Simulation summary

| Formula | Symmetry | System | Method | Result |
|---|---|---|---|---|
| Zr2TaB6 | P6/mmm | - | DFT-r2SCAN | ρ 8.03 g/cc; E_hull (compound itself excluded from the hull) 4 meV atom⁻¹; cohesion energy 7.22 eV/atom; electronic density of states at the Fermi level N(EF) 0.20 per eV per atom |
| Hf3Ta3Ga2B | P-62m | no spin | DFT-r2SCAN | ρ 13.27 g/cc; cohesion energy 6.57 eV/atom; electronic density of states at the Fermi level N(EF) 0.251 per eV per atom |
| Co₂MnO₅ (cobalt manganese oxide) | C2/c | - | DFT-PBE | ρ 5.77 g/cc; E_hull (compound itself excluded from the hull) 51 meV atom⁻¹; cohesion energy 4.92 eV/atom; electronic density of states at the Fermi level N(EF) 0.20 per eV per atom |
| manganese thiochromite | C2/m | - | r2SCAN+rVV10 | ρ 3.97 g/cc; E_hull (compound itself excluded from the hull) 21 meV atom⁻¹; cohesion energy 4.41 eV/atom |